Compound & Symmetry & Case & Theory & Remark & Result \\
\hline
Ca-Mg-Cu compound CaMg$_3$Cu$_3$ & P6$_3$/m, #176 & (0001)-oriented surface, 6.3 Å film & r²SCAN+D3(BJ)-ATM & - & density of electronic states g(E) within roughly 0.2 eV on either side of the Fermi level 0.502 states/eV per atom \\
Sr-Ca-Mg-Ga compound SrCa$_2$Mg$_2$Ga$_2$ & R$\bar{3}$m, #166 & (11$\bar{2}$0)-oriented surface, 12.1 Å film & BEEF-vdW & - & density of electronic states g(E) within roughly 0.2 eV on either side of the Fermi level 0.682 states/eV per atom \\
LaNi$_2$Si$_2$ (lanthanum nickel silicide) & P4/nmm, #129 & (100)-oriented surface, 4.0 Å film & HSE06 & - & density of electronic states g(E) within roughly 0.2 eV on either side of the Fermi level 0.356 states/eV per atom \\
Y3PtPd2Sn3 & P-62m & (10-10) surface, 6.4 Å film & HSEsol & - & density of electronic states g(E) within roughly 0.2 eV on either side of the Fermi level 0.547 states/eV per atom \\
Ta-Rh-Pd compound Ta$_5$Rh$_4$Pd & P4/mmm, #123 & - & PBEsol & - & density of electronic states g(E) within roughly 0.2 eV on either side of the Fermi level 0.741 states/eV per atom \\
MnP-type IrSi & Pnma & (010) surface, 4.9 Å film & LDA & - & density of electronic states g(E) within roughly 0.2 eV on either side of the Fermi level 0.490 states/eV per atom \\
Zr-Au compound ZrAu & P4/mmm, #123 & - & SCAN+rVV10 & - & density of electronic states g(E) within roughly 0.2 eV on either side of the Fermi level 0.998 states/eV per atom; ⟨v$_F$⟩ 5.490 10⁵ m/s \\
CaTaGe & P4/nmm & (101) surface, 10.8 Å film & HSE06 & - & density of electronic states g(E) within roughly 0.2 eV on either side of the Fermi level 0.369 states/eV per atom \\
Sr-Ca-Zn compound SrCa$_2$Zn$_2$ & - & slab model of the (100) surface, about 9 Å thick (on the ordered crystal's own axes), with Mg for the outermost Ca & PBEsol & doubtful & density of electronic states g(E) within roughly 0.2 eV on either side of the Fermi level 0.757 states/eV per atom \\
Rh & R$\bar{3}$m, #166 & - & HSE06 & - & density of electronic states g(E) within roughly 0.2 eV on either side of the Fermi level 1.062 states/eV per atom; ⟨v$_F$⟩ 5.259 10⁵ m/s \\
W-Co compound W$_2$Co & I4/mcm, #140 & - & OFR2 & - & density of electronic states g(E) within roughly 0.2 eV on either side of the Fermi level 0.853 states/eV per atom \\
Mg-Au-Ga compound Mg$_6$AuGa & - & slab model of the (100) surface, about 7 Å thick ({110} on the underlying tetragonal axes), with Li for the outermost Mg & r2SCAN & - & density of electronic states g(E) within roughly 0.2 eV on either side of the Fermi level 0.457 states/eV per atom \\
GaAl5 & P-6m2 & (11-20) surface, 5.7 Å film & PBEsol & - & density of electronic states g(E) within roughly 0.2 eV on either side of the Fermi level 0.405 states/eV per atom \\
LaPt$_2$B$_2$C & I4/mmm, #139 & (100)-oriented surface, 5.8 Å film & PBEsol & - & density of electronic states g(E) within roughly 0.2 eV on either side of the Fermi level 0.500 states/eV per atom \\
Ti-Fe compound Ti$_4$Fe & I4/m, #87 & (100)-oriented surface, 14.1 Å film & MS-PBEl & - & density of electronic states g(E) within roughly 0.2 eV on either side of the Fermi level 1.113 states/eV per atom \\
Y-Ni-Ga compound YNi$_2$Ga & P6$_3$/mmc, #194 & - & PBEsol & - & density of electronic states g(E) within roughly 0.2 eV on either side of the Fermi level 0.565 states/eV per atom; VRH shear modulus G 46.74 GPa; polycrystalline Young's modulus (Hill) 121.9 GPa; elastic tensor component C$_{11}$ 209.1 GPa; elastic tensor component C$_{12}$ 99.94 GPa; elastic tensor component C$_{13}$ 58.81 GPa \\
La-In-Ga compound La$_4$InGa$_2$ & R$\bar{3}$m, #166 & (10$\bar{1}$1)-oriented surface, 13.4 Å film & r²SCAN+SOC & - & density of electronic states g(E) within roughly 0.2 eV on either side of the Fermi level 0.780 states/eV per atom \\
Mg-Zr-Cu compound MgZr$_4$Cu & P4/mmm, #123 & - & TM & - & density of electronic states g(E) within roughly 0.2 eV on either side of the Fermi level 0.789 states/eV per atom \\
ordered Ba$_{0.8}$Sr$_{0.2}$Zn & P4/mmm, #123 & - & HSE12s & - & density of electronic states g(E) within roughly 0.2 eV on either side of the Fermi level 0.727 states/eV per atom \\
Mg-La-Zn compound Mg$_2$LaZn$_2$ & I4/mmm, #139 & (100)-oriented surface, 4.3 Å film & HSE06 & - & density of electronic states g(E) within roughly 0.2 eV on either side of the Fermi level 0.824 states/eV per atom \\
Ru-Ni compound RuNi & P3m1, #156 & (11$\bar{2}$0)-oriented surface, 6.6 Å film & PBEsol & - & density of electronic states g(E) within roughly 0.2 eV on either side of the Fermi level 1.742 states/eV per atom \\
Sr-Ca-Au-Al compound SrCaAuAl & Amm2, #38 & - & PBEsol & - & density of electronic states g(E) within roughly 0.2 eV on either side of the Fermi level 0.838 states/eV per atom; ⟨v$_F$⟩ 4.028 10⁵ m/s \\
Ti-Ni compound Ti$_3$Ni & - & slab model of the (001) surface, about 8 Å thick, with Pt for the outermost Ni & r2SCAN & - & density of electronic states g(E) within roughly 0.2 eV on either side of the Fermi level 0.966 states/eV per atom; near-E$_F$ spin polarization 24.04 %; largest on-site spin moment 0.933 Bohr magnetons \\
NbSiSb & P4/nmm, #129 & - & AM05 & - & density of electronic states g(E) within roughly 0.2 eV on either side of the Fermi level 0.184 states/eV per atom \\